| Compound | Symmetry | Case | Method | Remark | Result | experiment |
|---|---|---|---|---|---|---|
| [NbO(C₂O₄)(OH)₂(H₂O)]- in aqueous media | - | distorted octahedral, singlet, ligand bound by 2 carboxyl O; ligand, in any protonation state: oxalate | ωB97M-V/SMD//B3LYP-D4 with no outer waters | - | HOMO energy -10.047 eV; LUMO energy (may be a diffuse state) 0.763 eV; continuum solvation energy -322.2 kJ/mol; dipole moment (about the center of mass) 13.06 D | - |
| HCOOH* → CHOH* + O* on Mo(110) already carrying 8.9 × 10¹⁴ Cl adatoms/cm² | - | 1.12 nm² cell | harmonic transition-state theory on r²SCAN+rVV10//rev-vdW-DF2 | the same calculation in rev-vdW-DF2 missed its lab check on clean surfaces' barriers; the layer rearranges into a higher form than its reference, and a lower one may exist | log10 of the forward rate constant in s⁻¹ (200 °C) 7.4; log10 of the forward rate constant in s⁻¹ (300 °C) 7.8; log10 of the forward rate constant in s⁻¹ (400 °C) 8.1; log10 of the backward rate constant in s⁻¹ (300 °C, per site at unit coverages) 1.9 | - |
| Si(100)-(2×1), with one OH and one H on each dimer, and every OH on the same side of the row | - | C atom (in a molecule with no bond to the surface; bonded to 3 H and N; one of 2 alike) of intact adsorbed SiMe3(NMe2), coverage 0.85 per nm² | r²SCAN ΔSCF on r²SCAN+rVV10 geometries | its lab check passed, but had no case like this | core-level C 1s binding energy (from the vacuum level of the adsorbate-free surface, calibrated to one measured line) 290.37 eV | - |
| Ta((CH3)3CN)(HN(CH3)2)(NH2) adsorbed on N-terminated ε-TaN(10-11) | - | - | rev-vdW-DF2 | - | net Bader charge on the adsorbate 0.04 e; work function change on adsorption (one adsorbate per 1.96 nm²) -1.12 eV; highest harmonic wavenumber of the adsorbate 3402 cm-1 | - |
| gaseous CF2ICF2I⁺ | - | doublet, rearranged, cation of: tetrafluoro-1,2-diiodoethane | ωB97X-D3(BJ) | - | Hirshfeld charge on each I atom 0.40 e; Hirshfeld charge on each C atom 0.12 e; Hirshfeld charge on each F atom -0.02 e; Hirshfeld spin population on each I atom 0.50; Hirshfeld spin population on each C atom 0.00; Hirshfeld spin population on each F atom 0.00 | - |
| vacuum-separated ZrO₂ (110) slab containing 8 cation layers and constructed from the monoclinic structure (space group P21/c) | - | with 3 NH3 taken up on each face per 39 Å² cell | r²SCAN on r²SCAN+rVV10 geometries | not checked against measurements | surface energy (mean of both faces, relative to the crystal and free NH3 at 0 K) 0.31 J/m²; energy relative to the bulk monoclinic (P21/c) phase and free NH3 at 0 K 92.8 meV per cation; energy change from the bare film (per NH3 taken up, negative if favorable) -0.949 eV | - |
| Au3Zn | Cmce | r2SCAN structure, axes c < b < a | r²SCAN with spin–orbit coupling + Boltzmann transport with a constant relaxation time | the same calculation in r2SCAN missed its lab check on Hall coefficients for a constant mean free path | ordinary weak-field Hall coefficient at 295 K (negative if electron-like) (field along a) 0.338 ×10⁻¹⁰ m³/C; ordinary weak-field Hall coefficient at 295 K (negative if electron-like) (field along b) 6.21 ×10⁻¹⁰ m³/C; ordinary weak-field Hall coefficient at 295 K (negative if electron-like) (field along c) 5.03 ×10⁻¹⁰ m³/C; ordinary weak-field Hall coefficient at 295 K (negative if electron-like) (averaged over directions) 3.86 ×10⁻¹⁰ m³/C | - |
| gaseous Ir(PMe3)⁺ | - | triplet, cation of: (trimethylphosphine)iridium | B2GP-PLYP-D3(BJ)//ωB97X-D3(BJ) | the singlet is spin-contaminated, so the true gap is probably about twice this | electronic energy of the singlet relative to the triplet 0.26 eV | - |
| tetragonal Nb1 P1 | I4₁md, no. 109 | freestanding 0.5 nm (100) film, 3 atomic layers | RPBE on rescaled r²SCAN geometries | this method missed its lab check on elements' work functions | work function 4.42 eV | - |
| amorphous mixed oxide of indium, gallium and zinc in the atomic proportions 5:1:6 | - | O atom (bonded to 1 In and 3 Zn; 3.71 Å from the defect) at an O vacancy (charge 0; the missing O was bonded to 3 In; nearest metals In at 1.3 Å, In at 2.2 Å, In at 3.0 Å, Zn at 3.3 Å and In at 3.3 Å) | r2SCAN | not checked against measurements; a learned potential made the glass; includes a lasting rearrangement of the glass; with the core hole its sign may differ | initial-state O 1s binding-energy shift (relative to its element's mean in the defect-free film) 0.42 eV; initial-state O 1s binding-energy shift (relative to the same atom without the defect) -0.08 eV | - |
| monoclinic (P21/c) ZrO2 with Gd on 12.5% of the cation sites, Ce on 6.25% of the cation sites and compensating vacancies on 3.12% of the O sites | - | stress-free, one quasi-random Zr26Gd4Ce2O62 cell | r²SCAN+rVV10 | - | mean static permittivity (at fixed strain) 20.8; lowest principal static permittivity (at fixed strain) 18.5; middle principal static permittivity (at fixed strain) 20.6; highest principal static permittivity (at fixed strain) 23.2 | - |
| amorphous mixed oxide of indium, gallium and zinc in the atomic proportions 1:3:2 | - | O atom (of a hydroxyl; neighbours Ga at 1.83 Å (which has 4 O), Zn at 2.19 Å (3 O); H at 0.979 Å; 0.98 Å from the defect) at interstitial H (charge -1; as a hydroxyl; nearest metals Ga at 2.3 Å, Zn at 2.5 Å, Ga at 2.8 Å, Zn at 2.8 Å and Ga at 2.9 Å) | r2SCAN | such values missed their lab check; a learned potential made the glass; metals trap two of the electrons, and in HSE06 such forms are almost never as stable as charge +1 | quadrupole coupling C_Q of ¹⁷O -5.88 MHz; field-gradient asymmetry η 0.79 | - |
| SiH₃ on unpassivated, bare Cu(111) | - | coverage 1.14 per nm², intact | RPBE | - | shortest bond from adsorbate Si to surface Cu 2.47 Å | - |
| cubic Ir | Fm3̄m, no. 225 | freestanding 0.67 nm (111) film, 3 atomic layers, 300 K, current along [10-1] | PBEsol + non-self-consistent spin-orbit coupling on rescaled r²SCAN geometries | not checked against measurements | ballistic conductance per width (Fermi level shifted by -0.2 eV) 17.3 G₀/nm; ballistic conductance per width (Fermi level shifted by -0.1 eV) 17.5 G₀/nm; ballistic conductance per width (Fermi level shifted by +0.1 eV) 16.2 G₀/nm; ballistic conductance per width (Fermi level shifted by +0.2 eV) 14.3 G₀/nm | - |
| Si₃N₄(0001) (β phase, NH₂: 6.0 nm⁻², NH: 6.0 nm⁻²) | - | surface N atom (bonded to H and Si, and to Hf of the adsorbate; accepting an H bond from N; 0.1 Å above the adsorbate-free surface's top heavy atom) beside the adsorbed product of the step N-Hf(NH2)2(NEtMe)* + NH3 → N-Hf(NH2)3* + HNEtMe (earlier: Hf(NEtMe)4 binds at N-H and loses NEtMe as HNEtMe, then NH3 replaces the grafted group's NEtMe with NH2, releasing HNEtMe (twice)), coverage 0.67 per nm² | r²SCAN+rVV10 | the product may have lower forms | bond length N-H 1.01 Å; bond length N-Si 1.70 Å; bond length N-Hf (to the adsorbate) 2.13 Å; hydrogen-bond length from H to its acceptor (accepted from N) 2.30 Å | - |
| N vacancy with added 2 F near the interface of Al2O3 on GaN(0001) | - | 1.5 Å into the GaN from interface 1, the Ga face, (0001), of GaN against Al2O3 | HSE06 | one site in one model; shallow levels aren't counted | stable charge across the gap of GaN 1 e | - |
| amorphous InGaZnO₄ generated with a cooling rate of 270 K/ps | - | Ga atom (bonded to 4 O; 3.38 Å from the defect) at an O vacancy holding one H (charge -1; as H on metal; the missing O was bonded to 1 In and 2 Ga; nearest metals Ga at 1.7 Å, Ga at 1.8 Å, In at 2.5 Å, Ga at 3.4 Å and Zn at 3.4 Å) | HSE06 on r²SCAN geometries | such values missed their lab check; a learned potential made the glass; metals trap two of the electrons, and in HSE06 such forms are almost never as stable as charge +1; includes a lasting rearrangement of the glass | quadrupole coupling C_Q of ⁷¹Ga 13.1 MHz | - |
| transition state of the gas-phase reaction Hf(CH3O)(MeCp)2(CH3) + B(OH)(OSiH3)2 → Hf(OB(OSiH3)2)(MeCp)2(CH3) + CH3OH | - | singlet path; second reactant: a molecular model of boron's hydroxyl; surface modeled: silica | ωB97X-D3(BJ) | - | magnitude of the imaginary frequency 321 cm-1; total Hirshfeld charge on the first reactant's atoms 0.11 e | - |
| cubic As1 Ga1 | F4̄3m, no. 216 | under a constant hydrostatic pressure of 4 GPa | r2SCAN | - | lattice constant a 5.577 Å | As1 Ga1 (F-43m) at ambient pressure: a = 5.65 Å (300 K) |
| reaction MoCl₄(g) + e⁻ → MoCl₃⁺(g) + Cl⁻(g) + e⁻ | - | - | CCSD(T)//ωB97X-D3(BJ) | not checked against measurements | thermochemical threshold energy at 0 K 8.80 eV | - |
| reaction Rh(CH2CHCH2)(CO)2(g) + 2 N2O(g) → Rh(s) + CO2(g) + C2H2(g) + 2 CO(g) + 3/2 H2(g) + 2 N2(g) | - | - | r²SCAN+rVV10//rev-vdW-DF2 | this method missed its lab check, putting depositions too far uphill | electronic reaction energy -1.03 eV; reaction free energy with each gas at 1 bar (200 °C) -4.47 eV; reaction free energy with each gas at 1 bar (300 °C) -5.08 eV; reaction free energy with each gas at 1 bar (400 °C) -5.69 eV | - |
| fluorinated α-Al₂O₃(0001) with 15.3 F/nm² | - | ligand transfer F* + Si(CH3)4 → CH3* + SiF(CH3)3, which hands CH3 to a top Al atom (originally bonded to 3 O and 3 F), 1.37 nm² cell | r²SCAN+rVV10 | this method missed its lab check on barriers; a surface atom is also pulled from its site | activation barrier (from the adsorbed state) 3.42 eV; transition-state energy (relative to the separated reactants) 3.15 eV; reverse barrier (from the adsorbed products) 1.31 eV; overall barrier (largest rise from any state to a later one, desorption included) 3.42 eV | - |
| non-crystalline Ta₂O₅ | - | reaction Ta-O + H2O → Ta-OH + H-O of one molecule with one Ta-O bond, at one 1.81 Å bond picked as typical, with the attacked Ta bonded to 5 O, and the leaving O to 2 Ta at an angle of 141° to the bond | transition-state theory on r²SCAN+rVV10 | not checked against measurements; a learned potential made the glass; other bonds change too; may be several orders of magnitude too high; the search is unsure in glasses with a metal; the attacked bond doesn't fully break; no tunnelling or back reaction | log10 of the rate per bond in s⁻¹ (in equilibrium with the gas at 1 bar, 25 °C) -10.9 | - |
| TS2 (Si(OSiH₃)₃-OSiH₃ + HF, Si–O cleavage, SiO₂ cluster model, aq.) | - | 3 further explicit waters, etchant at 1 mol/L, associative path; at this point: H transfer | ωB97M-V/SMD//B3LYP-D4 | - | Si-O Wiberg bond order (bond to the leaving group) 0.43; intrinsic atomic orbital charge on the central Si 1.90 e; intrinsic atomic orbital charge on the leaving O -0.92 e | - |
| 4H-SiC (0001̄) surface with the remaining sites H-covered | - | reaction PH2* → PH* + H* (decomposition of an adsorbed fragment; the group's H moves to a surface C atom that is two bonds from its site) at two neighbouring top atoms (C-PH2 and bare C), 0.98 nm² cell | rev-vdW-DF2//r²SCAN+rVV10 | not checked against measurements | reaction energy -0.96 eV | - |
| gaseous FeH2(CO)4 | - | name: tetracarbonyldihydridoiron | ωB97M-V//ωB97X-D3(BJ) | not checked against measurements; the double hybrid and the other functionals disagree | anion vertical detachment energy (the anion is rearranged) 2.66 eV | - |
| gas-phase reaction AlCl2Br → AlCl2 + Br | - | - | r²SCAN-D4//PBE0-D3(BJ) | not checked against measurements | bond dissociation enthalpy at 298 K 405.5 kJ/mol | - |
| orthorhombic Al3 Ni1 | Pnma, no. 62 | stoichiometric crystal | r²SCAN + transition-state theory with r²SCAN vibrations | this method missed its lab check on diffusion in compounds; leaves out a mechanism that could be faster; a lower path may exist | Arrhenius activation energy at 300 °C of the net-transport (not tracer) diffusivity of Al (along c) 1.98 eV; log10 of the net-transport (not tracer) diffusivity of Al in cm²/s at 100 °C (along c) -27.9; log10 of the net-transport (not tracer) diffusivity of Al in cm²/s at 300 °C (along c) -18.6; log10 of the net-transport (not tracer) diffusivity of Al in cm²/s at 400 °C (along c) -16.0; prefactor of the net-transport (not tracer) diffusivity of Al (along c) 0.06 cm²/s; activation volume of the net-transport (not tracer) diffusivity of Al (along c) 0.87 atomic volumes | - |
| isolated rhodium atom on a free-standing hexagonal BN monolayer with a single nitrogen vacancy | - | - | rev-vdW-DF2 on r²SCAN+rVV10 geometries | the same calculation in r2SCAN+rVV10 missed its lab check | binding energy (at its deepest site, against the free atom, positive if bound) 7.59 eV; energy relative to the free atom (at the transition state for passing through) -3.57 eV; energy relative to an adatom on the pristine sheet (at its deepest site) -6.26 eV; energy relative to an adatom on the pristine sheet (at the transition state for passing through) -2.24 eV | - |
| orthorhombic N2 O1 Si2 | Cmc2₁, no. 36 | Zn on the Si site, charge -1, spin 1/2, about C1 symmetry, nucleus: N with 2 Si at 1.73 Å and 1 Zn at 2.03 Å, with the most spin | HSE06 | - | isotropic ¹⁴N hyperfine coupling a 25.3 MHz; axial ¹⁴N hyperfine coupling b (A∥ = a + 2b) 37.0 MHz; quadrupole coupling eQVzz/h of ¹⁴N 4.92 MHz; field-gradient asymmetry η 0.47; net spin on the atom (in its Voronoi cell) 0.788 electrons; net s spin on the atom (in its PAW sphere) 0.019 electrons | - |
| Al on the Hf sublattice paired with a missing O atom at the 180° ferroelectric domain wall on (010) in polar orthorhombic (Pca2₁) HfO₂ | - | with the tetragonal pattern reversed and the polar layers in register, which is locally Pbca, charge +1, defect at (0, 0, 0) and (0.25, -0.25, 0.25) of the non-polar parent's cell, 3-fold O site, one defect per 53 Å² of wall | HSE06 on r²SCAN+rVV10 geometries | not checked against measurements; uncorrected for its images' field, which can attract the wall | binding energy to the wall (positive if they attract) -0.005 eV; size of its energy difference between the two domains 0.001 eV | - |
| ZrO₂ (Pca2₁) doped with Si at 3.12% of the cation sublattice | - | stress-free, one quasi-random Zr31SiO64 cell, uniform polarization reversal with oxygen crossing the cation planes, through Pbcm | r2SCAN | the same calculation in r2SCAN+rVV10 missed its lab check; real films switch at far lower fields | intrinsic coercive field from the path's steepest slope (forward) 17.3 MV/cm; intrinsic coercive field from the path's steepest slope (backward) 17.3 MV/cm | - |